Simulation summary

adsorbate-free TiN(100), reaction GaMe3 → GaMe2* + Me* (dissociative adsorption), 1.16 nm² cell; rev-vdW-DF2//r2SCAN+rVV10 (remark: r2SCAN+rVV10 missed its lab check on barriers; its electronic state is in doubt; the saddle may be that of another motion); activation energy from the adsorbed state: 1.29 eV; E_TS − E(separated reactants): 0.07 eV; reverse reaction barrier: 0.59 eV; overall energy barrier (largest rise from any state to a later one): 1.29 eV
3C-CSi, substitutional Mg impurity at the C site (MgC), charge +1, 1 unpaired electron, Mg relaxed off the site, like an interstitial beside a vacancy, no free-carrier scattering, 1e20 defects/cm³; HSE06 (partly with r2SCAN force constants) + T-matrix and Boltzmann transport (remark: the same calculation in r2SCAN missed its lab check on dopants that give free carriers; leaves out scattering by the defect's spin or reorientation; may not be converged in the phonon mesh; rough, as its electronic state depends on the k-points); lattice thermal conductivity at 300 K with defect scattering from the mass difference only: 481 W m-1 K-1
gas-phase dissociation Mo(acac)3⁺ → Mo(acac)2 + acac⁺ (rearranged), acac: acetylacetonato; ωB97M-V//ωB97X-D3(BJ) (remark: not checked against measurements); dissociation energy at 0 K: 6.60 eV
hydrogen-passivated Si(100)-2×1 surface with one H bonded to each dimer Si atom, reaction Si-H* + B(OEt)3 → Si-B(OEt)2* + EtOH (ligand exchange on a hydrogen-ended surface), 1.18 nm² cell; rev-vdW-DF2//r2SCAN+rVV10 (remark: not checked against measurements); activation energy from the adsorbed state: 1.85 eV; barrier height measured from the separated reactants: 1.29 eV; reverse activation energy relative to the adsorbed products: 0.64 eV; overall E_a (max. rise from any state to a later state, incl. desorption): 1.85 eV
gaseous GeF2Cl, name: chlorodifluorogermyl radical; binary-encounter-Bethe (BEB) theory on G0W0 levels//ωB97X-D3(BJ) (remark: not checked against measurements); σ_ion (total, electron impact, 12 eV): 0.0558 Å²; σ_ion (total, electron impact, 15 eV): 0.534 Å²; σ_ion (total, electron impact, 20 eV): 2.17 Å²; σ_ion (total, electron impact, 30 eV): 4.85 Å²; σ_ion (total, electron impact, 50 eV): 7.33 Å²; σ_ion (total, electron impact, 70 eV): 8.10 Å²
CaF2 (Fm-3m), La on Ca's site next to Na on Ca's site, in its lowest form at each charge; hybrid DFT (HSE06) (remark: the supercell may bias an open shell's anisotropy; not checked against measurements); lowest (most negative or least positive) strain derivative of the formation energy among defect orientations, (001) biaxial tension, charge state +1, Fermi level at the valence band maximum: -140 meV/%; largest (most positive) strain derivative of the formation energy among defect orientations, (001) biaxial tension, charge state +1, Fermi level at the valence band maximum: -79 meV/%; strain derivative of the defect formation energy for uniaxial stress along [110] (tensile strain positive), charge state +1, E_F at the VBM, minimum over defect orientations: -38 meV/%; formation energy change per unit tensile strain under [110] uniaxial stress, highest value over orientations, q = +1, E_F at the valence band maximum: -20 meV/%
C on O's site with added H near the interface of amorphous HfO2 on amorphous InGaZn4O7, 0.2 Å into the amorphous HfO2 from interface 1; TASK (remark: one site in one model; the glass itself may hold the carrier; the passivant doesn't stay bonded at the defect; includes a wider rearrangement of the stack; the same calculation in HSE06 missed its lab check); thermodynamic charge-state transition energy (+5/+1) measured from the valence band top of amorphous InGaZn4O7: 2.04 eV
hexagonal 2H-WS2 (P63/mmc) with S sites 1% occupied by Cl (3.7×10²⁰ dopants/cm³), bulk layered crystal, periodic array of neutral dopants, at the undoped r2SCAN+rVV10 lattice, site symmetry m, no spin-orbit coupling; r2SCAN on r2SCAN+rVV10 geometries (remark: not checked against measurements; another form is close in energy, and other methods may prefer it); CB velocity ratio (doped/undoped, corrected for zone folding, at the E_F expected for 1 e⁻ per dopant): 0.94; unfolded conduction band (CB) weight at the Fermi level for an electron density equal to the dopant density: 81 %; fraction of conduction-band weight on chlorine at the level one electron per dopant would fill to: 1.8 %; CB weight on replaced host atom (undoped, at E_F for n = N_dopant): 0.3 %
bare Pt(111), O atom (in C12H9Co2O6; bonded to C; O-C 1.14 Å; one of 2 alike) of reacted dicobalt hexacarbonyl tert-butylacetylene (split into C12H9Co2O6 (on Pt) and H (on Pt)), coverage 0.94 per nm²; PBEsol ΔSCF on r2SCAN+rVV10 geometries (remark: not checked against measurements; other products may be lower; a charge-transfer final state, so the main line may lie higher); ΔE_B(O 1s) + Φ(adsorbate-free surface), relative to gaseous Co2(CO)6(HC≡CtBu), O bonded to C: -1.19 eV
gas-phase ion-pair formation e⁻ + TeH(NMe2) → TeH⁻ + NMe2⁺ (rearranged) + e⁻; B2GP-PLYP-D3(BJ)//ωB97X-D3(BJ) (remark: not checked against measurements); reaction threshold energy from thermochemistry at 0 K: 5.46 eV
gas-phase ligand exchange Rh(C2H4)2(acac) + AlCl3 → Rh(C2H4)2Cl + Al(acac)Cl2, acac: acetylacetonate; r2SCAN-D4//ωB97X-D3(BJ) (remark: not checked against measurements); enthalpy of reaction at 298 K: -78.6 kJ/mol
Rh (#225), substitutional-interstitial Mn-O pair (Mn on the Rh site), 108-site supercell, 3.18 Å apart, sharing 2 host neighbours, O beside 4 Rh; DFT (r2SCAN); local magnetic moment on Mn: 3.77 μB; local magnetic moment on O: 0.00 μB
rhombohedral Bi2Se3 (R-3m), Sn on Bi's site; r2SCAN+rVV10 with HSE06 band edges (remark: a further charge may be stable; this method missed its lab check); most positive stable charge state: 1 e; lowest stable charge state: -1 e
zinc-blende AlAs (F-43m), C on As's site next to a vacancy of As, charge 0, Cs symmetry, local vibrational mode: the highest of 11 found about its light atoms, mainly a stretch of Al-C; HSE06 at r2SCAN's lattice (remark: the defect has a further local mode, which wasn't calculated); vibrational wavenumber in the harmonic approximation using a cell with 64 sites and a single k point: 700 cm⁻¹
α-Al2O3, substitutional Zn impurity at the Al site next to a H interstitial (Zn_Al–H_i), charge +2, spin 1, about C1 symmetry, nucleus: Al with 6 O at 1.82 to 2.00 Å, 3.25 Å from the atom with the most spin; DD-PBE0 on HSE06 geometries; aluminum-27 nuclear quadrupole coupling eQV_zz/h: -2.67 MHz; Voronoi atomic spin population ρ: -0.009 electrons
an extra Mo atom in amorphous ZrSiO4, mean over cells' lowest sites; DFT (r2SCAN) (remark: not checked against measurements; a learned potential made the glass); trap level E_t − E_v (5+/4+): 1.62 eV; trap level E_t − E_v (4+/3+): 2.02 eV; trap level E_t − E_v (3+/2+): 2.08 eV; trap level E_t − E_v (2+/+): 3.22 eV; trap level E_t − E_v (+/0): 3.40 eV
the reaction CH3OH* → CH3* + OH* on Mo(110) precovered with 2.3 acac per nm², 1.75 nm² cell, acac: acetylacetonate; RPBE//rev-vdW-DF2 (remark: the layer rearranges into a lower form than its reference; the layer has a lower arrangement that the search missed; the barrier may be too low, as DFT didn't follow the whole path); reverse barrier referenced to the products adsorbed separately: 2.58 eV
amorphous In-Zn-O with In:Zn = 1:5, Zn atom (bonded to 4 O at 1.88 to 2.11 Å), defect-free, quenched sample 6; LAK on r2SCAN geometries (remark: such values missed their lab check; a learned potential made the glass); ⁶⁷Zn quadrupolar coupling constant C_Q: -23.5 MHz
Si-centred dangling bond with O₂Si back-bonds near the interface of SiO2 grown on Si(111), 1.4 Å into the amorphous SiO2 from interface 1, total charge 0, reaction: Si-H → H in one of that atom's back bonds; DFT (r2SCAN) (remark: one path at one site in one model; only H's modes are counted; the same calculation in HSE06 missed its lab check); ZPE(TS) − ZPE(initial state), H isotope: -0.052 eV; ZPE correction to E_a,fwd with D in place of H: -0.037 eV; zero-point correction to the reverse barrier with hydrogen: -0.015 eV; ΔZPE of the reverse barrier with deuterium: -0.011 eV; zero-point energy contribution to ΔE of reaction, with hydrogen: -0.037 eV; zero-point vibrational energy (ZPVE) correction to the energy of reaction, deuterium case: -0.026 eV
wurtzite AlN (P63mc), Ni on Al's site, charge +1, spin 1, about C3v symmetry, nucleus: N with 1 Ni at 1.93 Å and 3 Al at 1.94 Å, 1.93 Å from the atom with the most spin; hybrid DFT (HSE06) (remark: may be spin-contaminated); isotropic hyperfine parameter A_iso of ¹⁴N: 3.06 MHz; nitrogen-14 anisotropic hyperfine parameter (A∥ − a)/2: -7.13 MHz; quadrupolar coupling constant C_Q for nitrogen-14: 5.36 MHz; EFG asymmetry (V_xx − V_yy)/V_zz: 0.00; Voronoi atomic spin population ρ: -0.247 electrons; l = 0 projected spin population in the atom's PAW sphere: -0.002 electrons
cubic AsB (#216), substitutional C impurity at the As site next to a H interstitial (C_As–H_i), charge -1, C3v symmetry; RPBE at r2SCAN's lattice (remark: further local modes may be missing); d(H–B) at the defect (64-atom host supercell, 1 k-point): 1.232 Å; C–B separation averaged over 3 neighbours of the defect's carbon atom (64-site supercell, single-k-point sampling): 1.639 Å
gaseous Ru(CO)(tBu-dad), name: carbonyl(1,4-di-tert-butyl-1,4-diazabutadiene)ruthenium; B2GP-PLYP-D3(BJ)//ωB97X-D3(BJ) (remark: not checked against measurements; a ground state's spin is unsure); VIE: 6.63 eV; first adiabatic ionization energy (cation relaxes to a rearranged structure): 6.36 eV; EA (vertical): 0.15 eV; EA (adiabatic): 0.65 eV
HfO2 in the polar orthorhombic phase (space group Pca2_1, No. 29) with uncompensated V_O on 3.12% of O sites, (111) film at 0% biaxial strain, Hf32O62 cell, uniform polarization reversal through the tetragonal structure; r2SCAN+rVV10 (remark: not checked against measurements); energy barrier for polarization reversal: 82.2 meV per formula unit; E_reversed − E_initial (dopants fixed in place): 0.0 meV per formula unit; half the switched polarization along c: 55.3 μC cm⁻²; spontaneous polarization P_s perpendicular to the film plane: 32.3 μC cm⁻²
amorphous In-Ga-Zn-O (In:Ga:Zn = 2:1:3), O atom (bonded to 3 In and 1 Ga; to 3 In without the defect; 2.71 Å from the defect) at interstitial H (charge +1; as a hydroxyl; nearest metals Zn at 2.3 Å, Ga at 2.5 Å, Ga at 2.6 Å, In at 2.6 Å and In at 2.9 Å); DFT (r2SCAN) (remark: not checked against measurements; a learned potential made the glass; without the cell's charged background, about 0.2 eV higher per unit of positive charge; with the core hole its sign may differ); initial-state O 1s core-level shift (CLS) from the mean O binding energy in the defect-free film: 0.16 eV; initial-state oxygen 1s core-electron binding energy minus that of the same atom without the defect: 0.20 eV
the aqueous cleavage of the Sn-N bond of Sn(OH)3-NHSn(OH)3 (a cluster model of the oxidised surface of a nitride of Sn) by H2O2 (keeping its O-O bond), 3 further explicit waters, etchant at 1 mol/L, an alternative to the lowest path found, a path on which the metal first binds the new group; PBE0-D3(BJ)/SMD//B3LYP-D4 (remark: this method missed its lab check; rough, as a constrained structure stands in for a saddle; the metal has fewer neighbors than in many solids, so may react far more easily than its film; the metal may hold too few waters; ωB97M-V's barriers on metals are below measured ones; forms with a further bridge, which can be much lower, were left out); largest free energy barrier at 25 °C measured from the reactants or any preceding minimum: 71.6 kJ/mol
a shorted capacitor of wurtzite ZnO (0001) between Ni(111) electrodes, 8 cation planes thick, fcc Ni strained to fit the film, abrupt single-domain model, at the interface that the polarization points toward; r2SCAN+rVV10 (remark: not checked against measurements); areal density of Zn(film)–Ni(electrode) contacts: 33.3 per nm²; shortest distance from a film zinc atom to an electrode nickel atom: 2.45 Å; average Zn(film)–Ni(electrode) contact distance: 2.70 Å
pristine (110) facet of InP, reaction NH3(g) → NH2* + H* (dissociative adsorption; NH2 goes to the In atom and H to the P atom) at two bonded surface atoms (bare In and bare P), 1.47 nm² cell; r2SCAN+rVV10; Δμ⊥ of the cell (outward), products adsorbed relative to the surface before the step: 0.44 e Å
wurtzite ZnO (P63mc), interstitial As, charge +3; r2SCAN + T-matrix (remark: not checked against measurements; the defect's scattering is probably a little low; a charged defect's resonance can depend on the cell's size; its structure depends on the supercell's size); lowest resonant phonon-scattering frequency, sharp or broad, from the scattering phase shifts: 1.5 THz
hydroxylated monoclinic HfO2(001), with 7.6 bridging OH per nm², band of the antisymmetric Hf-O stretch of O bonded to three Hf (mixed with the skeletal bend at Hf bonded to three Cl and three O; the lower in wavenumber of 2 such; one mode per cell) at the reacting site before the step O-H* + O-HfCl3* → (O)2HfCl2* + HCl (earlier: HfCl4 binds at O-H and loses Cl as HCl; one surface proton had also moved), 1.1 nm² cell; r2SCAN+rVV10; ⟨d⟩ of the stretching bonds: 2.090 Å; k_∥ (Cartesian, interatomic, along the bond): 5.2 eV/Å²
amorphous In-Ga-Zn-O (In:Ga:Zn = 3:2:1), Ga atom (bonded to 5 O; 2.66 Å from the defect) at an O vacancy holding two H (charge +2; as one H on metal and a hydroxyl; the missing O was bonded to 2 In and 2 Ga; nearest metals Ga at 1.7 Å, In at 2.3 Å, In at 2.4 Å, Ga at 2.6 Å and In at 3.5 Å); HSE06 on r2SCAN geometries (remark: such values missed their lab check; a learned potential made the glass); ⁷¹Ga quadrupolar coupling constant C_Q: -19.1 MHz
amorphous Ga-Zn-O with Ga:Zn = 5:1, O atom (bonded to 2 Ga and 1 Zn; 3.25 Å from the defect) at interstitial H (charge +1; as a hydroxyl; nearest metals Ga at 2.5 Å, Ga at 2.6 Å, Ga at 2.6 Å, Ga at 2.7 Å and Ga at 3.3 Å); DFT (r2SCAN) (remark: not checked against measurements; a learned potential made the glass; includes a lasting rearrangement of the glass; without the cell's charged background, about 0.2 eV higher per unit of positive charge; with the core hole its sign may differ); initial-state O 1s core-level shift (CLS) from the mean O binding energy in the defect-free film: 0.20 eV; initial-state oxygen 1s core-electron binding energy minus that of the same atom without the defect: 0.21 eV
the reaction N2H4* → NH2NH* + H* on Ir(111) precovered with 1.9 (Cp) per nm², 1.61 nm² cell; harmonic transition-state theory on rev-vdW-DF2 (remark: this method missed its lab check on clean surfaces' barriers; the layer has a lower arrangement that the search missed); log10(k_f/s⁻¹) at 200 °C: 5.2; log10(k_f/s⁻¹) at 300 °C: 6.3; log10(k_f/s⁻¹) at 400 °C: 7.1; lg(k_rev/s⁻¹) at 300 °C, site-normalised, unit coverages: 4.7